Relaxed structures from a DFT study of Ag on Al's site in YAl3N4 (Cm)

They can include metastable forms and reference structures, such as a clean host or a free molecule. Learned potentials proposed many of the starting structures, and made any amorphous part.

A periodic cell (AgAl53N72Y18, charge +2, atomic moments summing to 1.3 μB), relaxed in r2SCAN with forces of up to 0.30 eV/Å left:
144
Lattice="-6.4205 -3.2708 -10.0826 -5.9223 -11.4476 0.0128 -11.8446 6.5415 0.0256" pbc="T T T"
Y -18.238 -6.512 -10.04
Y -6.358 -3.259 -9.96
Y -12.265 -1.617 -10.021
Y -18.292 0.084 -10.013
N -12.188 -12.989 -8.75
N -12.222 -9.756 -8.758
N -12.233 -6.535 -8.77
N -18.151 -8.158 -8.692
N -21.312 -8.092 -8.685
N -9.519 -4.999 -8.675
N -18.115 -4.869 -8.693
N -21.329 -4.819 -8.667
N -12.105 -3.279 -8.687
N -18.133 -1.566 -8.715
N -9.601 -1.527 -8.71
N -12.247 0.067 -8.718
N -15.488 -9.782 -8.607
N -9.505 -8.18 -8.581
N -15.477 -6.527 -8.611
N -15.454 -3.245 -8.604
N -15.393 -0.026 -8.638
N -17.951 1.637 -8.449
Al -16.12 1.666 -8.277
Al -10.524 -9.78 -7.995
Al -16.445 -8.163 -7.964
Al -10.54 -6.558 -8.017
Al -22.278 -6.379 -8.029
Al -16.406 -4.896 -7.963
Al -16.408 -1.622 -7.981
Al -10.542 0.064 -8.001
Al -10.344 -3.237 -7.922
Al -7.857 -1.525 -7.752
Al -13.716 -9.765 -7.646
Al -19.597 -8.129 -7.555
Al -13.701 -6.519 -7.63
Al -7.834 -4.95 -7.649
Al -19.603 -4.875 -7.598
Al -13.644 -3.265 -7.632
Al -19.614 -1.656 -7.594
Al -13.673 0.009 -7.57
N -8.061 -3.23 -7.044
N -13.618 -11.405 -6.658
N -13.629 -8.145 -6.632
N -19.514 -6.491 -6.58
N -7.657 -6.549 -6.577
N -13.564 -4.88 -6.648
N -19.465 -3.25 -6.585
N -13.55 -1.645 -6.641
N -13.787 1.657 -6.554
N -10.888 -12.741 -6.272
Ag -5.858 -3.4 -6.347
N -11.134 -6.516 -6.176
N -11.095 -9.725 -6.143
N -17.069 -8.193 -6.104
N -16.963 -4.918 -6.095
N -10.999 -3.254 -6.064
N -16.966 -1.656 -6.082
N -11.138 0.036 -6.141
Al -11.971 -11.376 -5.676
Al -12.007 -8.146 -5.626
Al -17.883 -6.529 -5.58
Al -11.949 -4.865 -5.621
Al -17.861 -3.336 -5.554
Al -11.93 -1.643 -5.606
Al -12.052 1.636 -5.575
Al -6.246 -6.901 -5.429
Y -8.992 -3.286 -5.065
Y -9.198 0.019 -5.057
Y -9.177 -9.898 -5.047
Y -15.128 -8.194 -5.015
Y -9.28 -6.604 -5.048
Y -15.029 -4.922 -5.011
Y -3.263 -1.698 -5.012
Y -14.999 -1.625 -5.005
Y -15.443 1.696 -4.965
N -5.571 -3.617 -4.095
N -8.918 -11.508 -3.664
N -8.976 -8.234 -3.714
N -14.893 -6.569 -3.669
N -9.047 -4.971 -3.723
N -14.901 -3.273 -3.674
N -8.993 -1.628 -3.713
N -14.886 0.081 -3.719
N -8.926 1.624 -3.681
N -14.609 3.148 -3.729
N -12.209 -8.174 -3.575
N -12.253 -4.913 -3.574
N -12.247 -1.624 -3.581
N -6.279 -0.021 -3.565
N -6.314 -6.581 -3.527
N -18.057 -6.54 -3.522
N -18.137 -3.292 -3.53
N -12.094 1.59 -3.546
N -6.59 -3.359 -3.398
Al -13.187 -6.561 -2.95
Al -13.16 0.032 -2.958
Al -12.942 3.226 -2.999
Al -7.315 -8.272 -2.919
Al -7.464 -5.116 -2.853
Al -19.069 -4.945 -2.888
Al -13.184 -3.266 -2.948
Al -7.37 -1.487 -2.881
Al -7.228 1.64 -2.948
Al -10.464 -8.207 -2.58
Al -10.512 -4.917 -2.588
Al -16.374 -3.278 -2.558
Al -10.475 -1.652 -2.595
Al -4.503 -0.033 -2.597
Al -10.389 1.593 -2.552
Al -16.338 -6.534 -2.529
Al -16.293 -0.012 -2.518
Al -3.685 -3.323 -2.197
N -10.327 -9.852 -1.608
N -10.365 -6.569 -1.597
N -10.34 -3.283 -1.604
N -4.294 -1.665 -1.606
N -16.206 -1.637 -1.593
N -10.284 -0.035 -1.584
N -4.282 -4.958 -1.531
N -16.28 -4.897 -1.537
N -10.369 3.243 -1.54
N -7.851 -8.173 -1.083
N -13.791 -6.548 -1.084
N -13.72 -3.263 -1.092
N -13.679 -0.024 -1.079
N -7.786 1.624 -1.07
N -13.818 3.249 -1.1
N -7.901 -4.951 -1.043
N -7.817 -1.634 -1.042
N -1.836 0.015 -1.03
Al -8.726 -9.799 -0.566
Al -14.619 -4.868 -0.617
Al -14.594 -1.633 -0.567
Al -8.696 3.234 -0.599
Al -8.782 -6.569 -0.52
Al -8.743 -3.268 -0.546
Al -2.761 -1.554 -0.5
Al -8.696 0.005 -0.533
Al -14.574 1.514 -0.418
Y -5.921 -4.869 -0.059
Y -5.898 -8.117 -0.04
Y -11.875 -6.505 0.012
Y -5.84 -1.606 -0.01
Y -11.761 0.025 0.025

A periodic cell (AgAl53N72Y18, charge +4), relaxed in r2SCAN with forces of up to 0.15 eV/Å left:
144
Lattice="-6.4205 -3.2708 -10.0826 -5.9223 -11.4476 0.0128 -11.8446 6.5415 0.0256" pbc="T T T"
Y -12.292 -11.445 -10.069
Y -18.235 -6.538 -10.034
Y -12.297 -1.634 -10.031
Y -18.32 0.066 -10.017
Y -6.355 -3.273 -9.923
N -12.234 -6.549 -8.769
N -12.215 -9.794 -8.733
N -18.143 -8.192 -8.699
N -21.309 -8.104 -8.665
N -18.108 -4.878 -8.707
N -21.316 -4.82 -8.665
N -12.141 -3.297 -8.7
N -18.143 -1.58 -8.712
N -9.605 -1.567 -8.672
N -12.253 0.045 -8.724
N -12.161 -13.036 -8.641
N -15.484 -9.816 -8.575
N -9.508 -8.187 -8.573
N -15.479 -6.546 -8.62
N -9.502 -4.989 -8.637
N -15.468 -3.248 -8.596
N -15.386 -0.05 -8.644
N -17.932 1.602 -8.439
Al -16.11 1.639 -8.367
Al -10.515 -9.786 -7.976
Al -16.443 -8.187 -7.962
Al -10.542 -6.56 -8.016
Al -22.209 -6.382 -8.019
Al -16.404 -4.909 -7.97
Al -16.421 -1.634 -7.975
Al -10.565 0.042 -7.987
Al -10.418 -3.265 -7.937
Al -7.892 -1.534 -7.73
Al -13.712 -9.783 -7.624
Al -19.582 -8.154 -7.561
Al -13.708 -6.533 -7.632
Al -7.79 -4.975 -7.612
Al -19.584 -4.882 -7.605
Al -13.671 -3.277 -7.631
Al -19.617 -1.674 -7.59
Al -13.677 -0.012 -7.574
N -8.002 -3.262 -6.963
N -13.582 -4.894 -6.653
N -13.597 -11.424 -6.63
N -13.633 -8.157 -6.629
N -19.482 -6.509 -6.616
N -19.465 -3.269 -6.574
N -13.569 -1.659 -6.64
N -7.649 -6.574 -6.54
N -13.795 1.642 -6.546
N -10.762 -12.639 -6.224
N -11.147 -6.516 -6.181
Ag -5.998 -2.955 -6.244
N -11.082 -9.705 -6.123
N -17.068 -8.22 -6.107
N -16.955 -4.946 -6.101
N -11.026 -3.265 -6.076
N -16.966 -1.693 -6.069
N -11.158 0.02 -6.137
Al -11.961 -11.326 -5.641
Al -12.017 -8.136 -5.622
Al -17.863 -6.553 -5.604
Al -11.974 -4.878 -5.629
Al -17.856 -3.381 -5.554
Al -11.957 -1.649 -5.607
Al -12.064 1.622 -5.573
Al -6.305 -7.045 -5.372
Y -9.308 -6.597 -5.053
Y -9.22 0.031 -5.072
Y -9.164 -9.885 -5.023
Y -15.133 -8.194 -5.013
Y -15.032 -4.927 -5.004
Y -9.074 -3.287 -5.048
Y -15.001 -1.644 -4.993
Y -15.482 1.657 -5.04
Y -14.978 4.87 -4.959
N -5.819 -3.647 -4.195
N -8.951 -8.205 -3.693
N -14.916 -6.572 -3.658
N -9.014 -4.965 -3.704
N -14.901 -3.285 -3.657
N -9 -1.617 -3.713
N -14.913 0.101 -3.743
N -8.941 1.618 -3.678
N -14.731 3.1 -3.736
N -8.913 -11.483 -3.627
N -12.209 -8.16 -3.565
N -12.246 -4.919 -3.575
N -12.261 -1.628 -3.583
N -12.131 1.589 -3.55
N -18.115 -6.566 -3.537
N -6.306 -6.635 -3.5
N -18.129 -3.32 -3.522
N -6.283 0.015 -3.546
N -6.459 -3.187 -3.345
Al -13.181 0.03 -2.969
Al -13.007 3.203 -3.014
Al -7.306 -8.349 -2.874
Al -13.204 -6.555 -2.949
Al -19.063 -4.953 -2.858
Al -13.183 -3.276 -2.94
Al -7.245 1.686 -2.944
Al -7.581 -5.424 -2.753
Al -7.477 -1.284 -2.81
Al -10.459 -8.201 -2.565
Al -10.518 -4.917 -2.572
Al -10.5 -1.648 -2.587
Al -4.497 -0.023 -2.571
Al -10.415 1.595 -2.553
Al -16.37 -6.549 -2.527
Al -16.372 -3.292 -2.544
Al -16.28 -0.026 -2.495
Al -3.686 -3.327 -2.14
N -10.323 -9.84 -1.588
N -10.337 -6.568 -1.582
N -10.341 -3.283 -1.611
N -16.215 -1.65 -1.575
N -4.299 -1.659 -1.587
N -10.301 -0.033 -1.585
N -4.309 -4.965 -1.522
N -16.302 -4.911 -1.522
N -10.392 3.237 -1.534
N -13.807 -6.555 -1.083
N -13.721 -3.275 -1.084
N -13.707 -0.029 -1.094
N -7.808 1.619 -1.077
N -13.848 3.24 -1.105
N -7.831 -8.194 -1.041
N -7.904 -4.983 -1.008
N -7.85 -1.611 -1.02
N -1.83 0.008 -0.999
Al -14.623 -4.876 -0.627
Al -14.592 -1.646 -0.567
Al -8.714 3.225 -0.611
Al -8.731 -9.817 -0.539
Al -8.755 -3.274 -0.545
Al -2.767 -1.547 -0.469
Al -8.732 0.021 -0.493
Al -8.788 -6.608 -0.447
Al -14.593 1.495 -0.406
Y -11.884 -6.526 0
Y -5.922 -4.905 -0.026
Y -5.867 -1.628 -0.012
Y -11.788 0.015 0.019

A periodic cell (AgAl53N72Y18, charge -1, atomic moments summing to 0.8 μB), relaxed in r2SCAN with forces of up to 0.13 eV/Å left:
144
Lattice="-6.4205 -3.2708 -10.0826 -5.9223 -11.4476 0.0128 -11.8446 6.5415 0.0256" pbc="T T T"
Y -12.309 -1.646 -10.065
Y -24.157 -8.175 -10.025
N -12.182 -13.027 -8.773
N -18.098 1.591 -8.752
N -12.207 -9.788 -8.744
N -18.124 -8.18 -8.714
N -12.201 -6.537 -8.726
N -21.348 -4.869 -8.656
N -18.119 -4.921 -8.706
N -12.167 -3.271 -8.7
N -18.123 -1.654 -8.719
N -9.55 -1.6 -8.661
N -15.422 -0.047 -8.657
N -12.199 0.002 -8.729
N -15.466 -9.807 -8.603
N -21.378 -8.178 -8.611
N -9.522 -8.175 -8.622
N -15.453 -6.539 -8.591
N -9.537 -4.932 -8.645
N -15.446 -3.28 -8.595
Al -10.499 -9.789 -8.005
Al -16.42 -8.174 -7.972
Al -22.316 -6.473 -8.004
Al -10.493 -6.544 -7.993
Al -16.418 -4.918 -7.969
Al -10.444 -3.268 -7.977
Al -16.419 -1.663 -7.979
Al -10.498 0.015 -7.987
Al -16.387 1.566 -8.012
Al -7.763 -4.971 -7.713
Al -7.771 -1.566 -7.723
Al -13.69 -9.783 -7.634
Al -19.615 -8.184 -7.611
Al -13.682 -6.524 -7.618
Al -19.618 -4.917 -7.614
Al -13.67 -3.266 -7.617
Al -19.611 -1.661 -7.615
Al -13.681 -0.009 -7.623
N -7.786 -3.266 -6.932
N -13.583 -11.418 -6.656
N -7.653 -6.568 -6.662
N -13.573 -8.15 -6.635
N -19.49 -6.554 -6.62
N -13.532 -4.89 -6.627
N -19.499 -3.295 -6.619
N -13.536 -1.64 -6.624
N -13.56 1.628 -6.637
N -10.926 -12.759 -6.237
N -16.846 1.309 -6.22
N -11.079 -9.719 -6.142
N -16.982 -8.187 -6.108
N -11.049 -6.51 -6.123
N -16.981 -4.942 -6.104
N -10.977 -3.256 -6.089
N -16.993 -1.733 -6.117
N -11.047 0.004 -6.118
Al -11.95 -11.358 -5.64
Al -11.953 -8.127 -5.614
Al -17.878 -6.561 -5.593
Al -11.911 -4.876 -5.599
Al -17.881 -3.322 -5.591
Ag -5.943 -3.27 -5.607
Al -11.915 -1.639 -5.595
Al -17.868 -0.093 -5.618
Al -11.949 1.631 -5.609
Y -8.981 -3.275 -5.058
Y -9.166 -9.837 -5.046
Y -15.058 -8.176 -5.018
Y -9.124 -6.54 -5.031
Y -15.046 -4.898 -5.035
Y -15.068 -1.614 -5.041
Y -3.234 -1.645 -5.038
Y -9.119 -0.015 -5.028
Y -15.073 1.65 -5.021
N -8.969 -11.454 -3.676
N -8.983 -8.192 -3.703
N -14.898 -6.53 -3.684
N -8.973 -4.897 -3.684
N -14.896 -3.257 -3.694
N -8.963 -1.655 -3.677
N -14.888 0.007 -3.679
N -8.97 1.626 -3.694
N -12.239 -8.163 -3.57
N -6.313 -6.558 -3.565
N -12.23 -4.897 -3.565
N -12.221 -1.632 -3.563
N -6.307 0.011 -3.57
N -12.227 1.638 -3.57
N -14.929 3.27 -3.629
N -18.155 -6.553 -3.548
N -18.155 -3.288 -3.55
N -6.343 -3.277 -3.183
Al -7.279 -8.187 -2.96
Al -13.195 -6.533 -2.94
Al -19.115 -4.914 -2.914
Al -7.284 -4.906 -2.886
Al -13.195 -3.262 -2.946
Al -7.273 -1.643 -2.88
Al -13.187 0.006 -2.943
Al -7.264 1.632 -2.949
Al -13.214 3.267 -2.932
Al -10.467 -8.178 -2.59
Al -16.384 -6.54 -2.576
Al -10.459 -4.895 -2.583
Al -16.38 -3.272 -2.581
Al -10.454 -1.642 -2.582
Al -16.373 0.003 -2.571
Al -4.535 -0.005 -2.587
Al -10.46 1.633 -2.594
Al -4.548 -3.274 -2.516
N -10.338 -9.808 -1.603
N -10.355 -6.545 -1.604
N -16.266 -4.906 -1.591
N -4.381 -4.944 -1.566
N -10.342 -3.267 -1.583
N -16.24 -1.641 -1.606
N -4.384 -1.606 -1.565
N -10.335 0.007 -1.6
N -10.315 3.267 -1.621
N -7.85 -8.174 -1.091
N -13.762 -6.54 -1.075
N -13.762 -3.274 -1.082
N -13.732 -0.004 -1.078
N -1.891 0.009 -1.078
N -7.818 1.628 -1.082
N -13.751 3.266 -1.056
N -7.89 -4.932 -1.032
N -7.868 -1.61 -1.023
Al -8.722 -9.808 -0.582
Al -8.751 -6.552 -0.553
Al -14.654 -4.907 -0.564
Al -14.638 -1.627 -0.575
Al -2.784 -1.63 -0.57
Al -8.71 3.256 -0.583
Al -8.736 -3.267 -0.543
Al -8.732 0.011 -0.549
Al -14.63 1.62 -0.539
Y -5.904 -8.136 -0.041
Y -11.842 -6.542 0.018
Y -5.931 -4.884 -0.018
Y -11.844 -3.275 0.019
Y -5.907 -1.623 0.011
Y -11.822 -0.02 0.02
Y -11.811 3.237 -0.013

A periodic cell (AgAl53N72Y18, charge +1, atomic moments summing to 2.5 μB), relaxed in r2SCAN with forces of up to 0.18 eV/Å left:
144
Lattice="-6.4205 -3.2708 -10.0826 -5.9223 -11.4476 0.0128 -11.8446 6.5415 0.0256" pbc="T T T"
Y -12.309 -4.894 -10.066
Y -12.306 -1.64 -10.063
Y -18.238 3.273 -10.018
N -12.16 -13.042 -8.711
N -12.193 -9.808 -8.73
N -18.125 -8.176 -8.703
N -12.191 -6.544 -8.725
N -21.33 -4.872 -8.652
N -18.112 -4.923 -8.706
N -12.156 -3.269 -8.701
N -18.109 -1.646 -8.717
N -9.536 -1.596 -8.653
N -15.407 -0.045 -8.657
N -12.192 0.014 -8.726
N -18.077 1.598 -8.7
N -15.454 -9.802 -8.596
N -21.359 -8.181 -8.616
N -9.512 -8.179 -8.62
N -15.446 -6.541 -8.59
N -9.524 -4.934 -8.644
N -15.439 -3.282 -8.598
Al -22.244 -6.482 -8.052
Al -16.318 1.571 -8.063
Al -10.48 -9.795 -7.997
Al -16.417 -8.17 -7.963
Al -10.489 -6.552 -7.987
Al -16.408 -4.92 -7.965
Al -10.444 -3.265 -7.976
Al -16.397 -1.666 -7.98
Al -10.496 0.027 -7.984
Al -7.782 -4.989 -7.711
Al -7.793 -1.55 -7.715
Al -13.688 -9.775 -7.632
Al -19.597 -8.182 -7.59
Al -13.673 -6.527 -7.614
Al -19.595 -4.912 -7.604
Al -13.661 -3.273 -7.619
Al -19.603 -1.667 -7.622
Al -13.662 -0.013 -7.613
N -7.739 -3.269 -6.933
N -7.637 -6.567 -6.655
N -13.571 -11.422 -6.643
N -13.558 -8.156 -6.627
N -19.521 -6.547 -6.592
N -13.52 -4.892 -6.627
N -19.477 -3.285 -6.62
N -13.523 -1.647 -6.63
N -13.595 1.625 -6.608
N -10.971 -12.789 -6.284
N -16.893 1.341 -6.269
N -11.049 -9.737 -6.127
N -16.997 -8.185 -6.102
N -11.031 -6.519 -6.119
N -16.978 -4.942 -6.1
N -10.95 -3.258 -6.086
N -16.964 -1.716 -6.11
N -11.047 0.012 -6.116
Al -11.962 -11.324 -5.612
Al -11.94 -8.131 -5.602
Al -17.882 -6.555 -5.578
Al -11.901 -4.879 -5.599
Al -17.861 -3.319 -5.586
Al -11.905 -1.642 -5.599
Al -17.875 -0.127 -5.595
Al -11.959 1.632 -5.595
Ag -6.001 -3.27 -5.516
Y -8.957 -3.27 -5.057
Y -9.123 -9.818 -5.032
Y -15.063 -8.177 -5.021
Y -9.114 -6.529 -5.02
Y -15.036 -4.906 -5.032
Y -3.279 -1.659 -5.028
Y -15.027 -1.629 -5.027
Y -9.124 -0.016 -5.02
Y -15.123 1.666 -5.012
N -8.969 -11.468 -3.691
N -8.971 -8.173 -3.689
N -14.896 -6.536 -3.679
N -8.967 -4.877 -3.677
N -14.895 -3.27 -3.68
N -8.962 -1.666 -3.674
N -14.891 0.025 -3.693
N -8.964 1.625 -3.694
N -12.226 -8.166 -3.568
N -6.303 -6.55 -3.578
N -12.22 -4.901 -3.566
N -18.156 -3.284 -3.551
N -12.223 -1.633 -3.568
N -6.299 0.006 -3.582
N -12.22 1.638 -3.563
N -14.898 3.271 -3.634
N -18.148 -6.55 -3.54
N -6.325 -3.274 -3.216
Al -7.266 -8.185 -2.948
Al -13.189 -6.536 -2.944
Al -19.106 -4.918 -2.916
Al -7.273 -4.909 -2.875
Al -13.188 -3.27 -2.945
Al -7.265 -1.634 -2.872
Al -13.182 0.011 -2.948
Al -7.258 1.64 -2.948
Al -13.171 3.268 -2.925
Al -10.463 -8.172 -2.585
Al -16.378 -6.539 -2.57
Al -10.465 -4.896 -2.581
Al -16.382 -3.276 -2.576
Al -10.464 -1.645 -2.583
Al -16.362 -0.001 -2.566
Al -4.526 0.005 -2.585
Al -10.452 1.631 -2.59
Al -4.532 -3.272 -2.5
N -10.327 -9.806 -1.603
N -10.336 -6.538 -1.601
N -16.274 -4.906 -1.569
N -4.368 -4.933 -1.577
N -10.32 -3.268 -1.59
N -16.24 -1.637 -1.598
N -4.371 -1.609 -1.58
N -10.323 -0.002 -1.606
N -10.316 3.264 -1.611
N -7.824 -8.171 -1.078
N -13.755 -6.542 -1.079
N -13.746 -3.275 -1.079
N -13.724 -0.001 -1.082
N -1.88 0.011 -1.077
N -7.81 1.625 -1.086
N -13.731 3.269 -1.053
N -7.859 -4.93 -1.03
N -7.844 -1.614 -1.025
Al -8.715 -9.802 -0.583
Al -14.638 -4.907 -0.581
Al -14.619 -1.626 -0.583
Al -2.773 -1.63 -0.574
Al -8.718 0.006 -0.55
Al -8.696 3.253 -0.594
Al -8.734 -6.548 -0.546
Al -8.715 -3.268 -0.536
Al -14.613 1.623 -0.539
Y -5.887 -8.158 -0.017
Y -11.834 -6.533 0.017
Y -5.903 -4.899 -0.002
Y -11.823 -3.277 0.019
Y -11.809 -0.02 0.019
Y -11.796 3.249 0.004

A periodic cell (AgAl53N72Y18, charge +3, atomic moments summing to 0.7 μB), relaxed in r2SCAN with forces of up to 0.12 eV/Å left:
144
Lattice="-6.4205 -3.2708 -10.0826 -5.9223 -11.4476 0.0128 -11.8446 6.5415 0.0256" pbc="T T T"
Y -18.236 -6.515 -10.043
Y -12.273 -1.625 -10.025
Y -18.29 0.104 -9.987
Y -18.194 3.262 -9.904
N -12.218 -9.779 -8.75
N -12.233 -6.546 -8.771
N -12.176 -13.015 -8.711
N -18.144 -8.167 -8.701
N -21.294 -8.085 -8.698
N -9.508 -5.011 -8.666
N -18.11 -4.865 -8.704
N -21.32 -4.817 -8.67
N -12.106 -3.288 -8.69
N -18.137 -1.56 -8.717
N -9.604 -1.532 -8.704
N -15.385 -0.04 -8.652
N -12.25 0.061 -8.724
N -15.483 -9.792 -8.603
N -9.506 -8.188 -8.58
N -15.475 -6.535 -8.616
N -15.457 -3.246 -8.606
N -17.907 1.641 -8.356
Al -16.068 1.662 -8.314
Al -10.52 -9.788 -7.988
Al -16.442 -8.171 -7.968
Al -10.542 -6.568 -8.016
Al -22.237 -6.375 -8.033
Al -16.403 -4.901 -7.97
Al -16.407 -1.629 -7.984
Al -10.551 0.062 -8.002
Al -10.355 -3.244 -7.924
Al -7.881 -1.525 -7.749
Al -13.715 -9.777 -7.64
Al -19.583 -8.13 -7.562
Al -13.704 -6.529 -7.631
Al -7.837 -4.968 -7.62
Al -19.591 -4.873 -7.603
Al -13.648 -3.273 -7.635
Al -19.618 -1.666 -7.595
Al -13.673 -0.002 -7.576
N -8.083 -3.242 -7.037
N -13.572 -4.889 -6.654
N -13.613 -11.419 -6.647
N -13.63 -8.157 -6.632
N -7.658 -6.566 -6.554
N -19.504 -6.493 -6.594
N -19.46 -3.255 -6.582
N -13.559 -1.651 -6.646
N -13.813 1.655 -6.562
Ag -5.884 -3.254 -6.47
N -10.844 -12.731 -6.257
N -11.143 -6.523 -6.18
N -11.089 -9.735 -6.137
N -17.075 -8.203 -6.11
N -16.958 -4.93 -6.101
N -11.019 -3.258 -6.069
N -16.962 -1.672 -6.081
N -11.151 0.034 -6.145
Al -11.968 -11.376 -5.663
Al -12.011 -8.154 -5.625
Al -17.876 -6.536 -5.589
Al -11.962 -4.873 -5.626
Al -17.855 -3.357 -5.557
Al -11.944 -1.643 -5.611
Al -12.062 1.633 -5.578
Al -6.288 -6.997 -5.394
Y -9.036 -3.279 -5.072
Y -9.21 0.024 -5.061
Y -9.169 -9.89 -5.038
Y -15.134 -8.192 -5.019
Y -9.3 -6.604 -5.042
Y -15.03 -4.924 -5.01
Y -14.997 -1.628 -5.002
Y -15.48 1.693 -4.994
Y -15.059 4.848 -4.972
N -5.64 -3.526 -4.126
N -8.913 -11.499 -3.65
N -8.966 -8.225 -3.706
N -14.905 -6.571 -3.666
N -9.041 -4.96 -3.726
N -14.904 -3.275 -3.671
N -8.988 -1.626 -3.714
N -14.897 0.101 -3.738
N -8.933 1.627 -3.682
N -14.653 3.118 -3.728
N -12.208 -8.171 -3.575
N -12.255 -4.915 -3.578
N -12.252 -1.621 -3.588
N -6.279 -0.011 -3.559
N -12.107 1.592 -3.552
N -6.308 -6.582 -3.525
N -18.079 -6.549 -3.529
N -18.135 -3.295 -3.529
N -6.578 -3.357 -3.379
Al -13.195 -6.561 -2.954
Al -13.183 -3.266 -2.952
Al -13.167 0.037 -2.968
Al -7.233 1.655 -2.95
Al -12.96 3.217 -2.999
Al -7.313 -8.289 -2.9
Al -19.063 -4.944 -2.875
Al -7.403 -1.413 -2.851
Al -7.488 -5.171 -2.838
Al -10.462 -8.205 -2.576
Al -10.515 -4.916 -2.587
Al -16.375 -3.28 -2.554
Al -10.481 -1.651 -2.594
Al -4.5 -0.029 -2.589
Al -10.399 1.596 -2.554
Al -16.353 -6.538 -2.528
Al -16.283 -0.01 -2.512
Al -3.664 -3.318 -2.161
N -10.323 -9.847 -1.603
N -10.355 -6.566 -1.597
N -10.338 -3.282 -1.61
N -4.288 -1.66 -1.596
N -16.209 -1.635 -1.591
N -10.287 -0.035 -1.589
N -4.29 -4.952 -1.53
N -16.294 -4.899 -1.528
N -10.386 3.242 -1.53
N -7.84 -8.176 -1.068
N -13.798 -6.55 -1.088
N -13.718 -3.263 -1.098
N -13.688 -0.023 -1.09
N -7.79 1.623 -1.076
N -13.814 3.249 -1.095
N -7.897 -4.953 -1.04
N -7.823 -1.625 -1.031
N -1.823 0.016 -1.012
Al -8.725 -9.801 -0.559
Al -14.617 -4.866 -0.631
Al -14.59 -1.635 -0.574
Al -8.7 3.229 -0.61
Al -8.78 -6.575 -0.507
Al -8.745 -3.268 -0.545
Al -2.757 -1.546 -0.487
Al -8.705 0.012 -0.522
Al -14.576 1.507 -0.412
Y -5.886 -8.144 -0.023
Y -11.878 -6.511 0.003
Y -5.921 -4.89 -0.046
Y -5.844 -1.616 -0.008
Y -11.768 0.029 0.016
